Computed values

[BLYP] orthorhombic CoB in No. 62, -1.5% (010) biaxial strain: electronic DOS in a window of about ±0.2 eV centered on the Fermi energy = 0.261 states/eV per atom, E_strained − E_unstrained = 4.975 meV atom⁻¹, average in-plane normal stress (+ tensile, − compressive) = -6.615 GPa
[PBEsol] hexagonal Ag3Mg2Sr in No. 191: electronic DOS in a window of about ±0.2 eV centered on the Fermi energy = 0.399 states/eV per atom, ħω_p (directional average) = 6.290 eV, ω_p (basal plane) = 5.449 eV, Drude plasma energy ħω_p along the c axis = 7.702 eV, direction-averaged ρλ = 11.46 10⁻¹⁶ Ω m², basal-plane ρλ = 14.70 10⁻¹⁶ Ω m²
[HSE06] orthorhombic Cu2NiAl in No. 25: electronic DOS in a window of about ±0.2 eV centered on the Fermi energy = 0.269 states/eV per atom, average Fermi velocity = 8.772 10⁵ m/s
[PBEsol] Ni8Ga in I4/mmm: electronic DOS in a window of about ±0.2 eV centered on the Fermi energy = 1.390 states/eV per atom, spin polarization around the Fermi energy = -58.62 %, shear modulus (VRH average) = 95.10 GPa, VRH Young's modulus = 249.4 GPa, C11 = 377.5 GPa, C12 = 102.3 GPa
[WC] ScMnCuPt in F-43m: electronic DOS in a window of about ±0.2 eV centered on the Fermi energy = 0.640 states/eV per atom, average Fermi velocity = 5.024 10⁵ m/s, spin polarization around the Fermi energy = -12.35 %, maximum site-projected spin moment = 3.852 Bohr magnetons
[r²SCAN] Ni2Ga2Sn in P-3m1: electronic DOS in a window of about ±0.2 eV centered on the Fermi energy = 0.236 states/eV per atom
[SCAN] monoclinic BiAl2SbTe4 in No. 10: electronic DOS in a window of about ±0.2 eV centered on the Fermi energy = 0.455 states/eV per atom
[PBEsol] orthorhombic MgPt2CaSr in No. 44, at the lattice parameters of SrCaPt2Ga: electronic DOS in a window of about ±0.2 eV centered on the Fermi energy = 0.407 states/eV per atom
[LDA] TaRh2 in Cmcm, -3.6% biaxial strain in the (010) plane, other dimensions held: electronic DOS in a window of about ±0.2 eV centered on the Fermi energy = 0.623 states/eV per atom, E_strained − E_unstrained = 86.00 meV atom⁻¹, average in-plane normal stress (+ tensile, − compressive) = -28.89 GPa
[HISS] cubic AuCuY2 in No. 225, at the lattice parameters of Y2CuGa: electronic DOS in a window of about ±0.2 eV centered on the Fermi energy = 0.427 states/eV per atom, average Fermi velocity = 5.872 10⁵ m/s
[r²SCAN] orthorhombic Nb2VC2 in No. 71: electronic DOS in a window of about ±0.2 eV centered on the Fermi energy = 0.442 states/eV per atom
[PBEsol] rutile VO2: electronic DOS in a window of about ±0.2 eV centered on the Fermi energy = 0.502 states/eV per atom, spin polarization around the Fermi energy = 82.05 %, maximum site-projected spin moment = 0.860 Bohr magnetons
[r²SCAN] tetragonal TiSrSb in No. 139, -0.5% (110) biaxial strain: electronic DOS in a window of about ±0.2 eV centered on the Fermi energy = 0.973 states/eV per atom, E_strained − E_unstrained = 0.499 meV atom⁻¹, average in-plane normal stress (+ tensile, − compressive) = -0.562 GPa
[PBEsol] orthorhombic TiZr2NbN4 in No. 25, at the lattice parameters of HfZr2TiN4: electronic DOS in a window of about ±0.2 eV centered on the Fermi energy = 0.376 states/eV per atom
[LDA] Mg2Sc6CO in Fm-3m: electronic DOS in a window of about ±0.2 eV centered on the Fermi energy = 1.175 states/eV per atom
[WC] ThCr2Si2-type Co2LaSi2: electronic DOS in a window of about ±0.2 eV centered on the Fermi energy = 0.776 states/eV per atom